Computed values

Crystal; Space group; Case; Functional; Surface energy [J/m2]
Co3Ni12Ga; Im-3m; (110) face; r2SCAN meta-GGA; 2.39